{"compound": "PtTeSe on WTeS", "method": "HSE06 with r2SCAN's spin-orbit shift", "calculated lower sheet's gap [eV]": 1.649, "calculated upper sheet's gap [eV]": 1.131}
{"compound": "MoTeS/WTeS bilayer", "method": "HSE06 with r2SCAN's spin-orbit shift", "calculated lower sheet's gap [eV]": 1.649, "calculated upper sheet's gap [eV]": 1.490}
{"compound": "MoSeTe/WS₂ bilayer", "method": "HSE06 with r2SCAN's spin-orbit shift", "calculated lower sheet's gap [eV]": 2.044, "calculated upper sheet's gap [eV]": 1.592}
{"compound": "MoTe2 on MoSSe", "method": "HSE06 with r2SCAN's spin-orbit shift", "calculated lower sheet's gap [eV]": 1.938, "calculated upper sheet's gap [eV]": 1.367}
{"compound": "antimonene/W₀.₂₅Mo₀.₇₅Te₂ bilayer", "method": "HSE06 with r2SCAN's spin-orbit shift", "calculated lower sheet's gap [eV]": 1.328, "calculated upper sheet's gap [eV]": 1.466}
{"compound": "MoTeS/phosphorene bilayer", "method": "HSE06 with r2SCAN's spin-orbit shift", "calculated lower sheet's gap [eV]": 1.554, "calculated upper sheet's gap [eV]": 1.490}
{"compound": "SnS/PtTe₂ bilayer", "method": "HSE06 with r2SCAN's spin-orbit shift", "calculated lower sheet's gap [eV]": 0.646, "calculated upper sheet's gap [eV]": 2.126}
{"compound": "TiNBr/In2Se3-tet bilayer", "method": "HSE06 with r2SCAN's spin-orbit shift", "remark": "unreliable, as it has next to no gap", "calculated lower sheet's gap [eV]": 1.504, "calculated upper sheet's gap [eV]": 1.597}
{"compound": "WSi₂N₄/GaTe bilayer", "method": "HSE06 with r2SCAN's spin-orbit shift", "calculated lower sheet's gap [eV]": 2.105, "calculated upper sheet's gap [eV]": 2.730}
{"compound": "MoSeTe/WTeSe bilayer", "method": "HSE06 with r2SCAN's spin-orbit shift", "calculated lower sheet's gap [eV]": 1.493, "calculated upper sheet's gap [eV]": 1.592}
{"compound": "PtS₂/W₀.₂₅Mo₀.₇₅Se₂ bilayer", "method": "HSE06 with r2SCAN's spin-orbit shift", "calculated lower sheet's gap [eV]": 1.776, "calculated upper sheet's gap [eV]": 2.621}
{"compound": "TiNBr/arsenene bilayer", "method": "HSE06 with r2SCAN's spin-orbit shift", "remark": "unreliable, as it has next to no gap", "calculated lower sheet's gap [eV]": 2.117, "calculated upper sheet's gap [eV]": 1.597}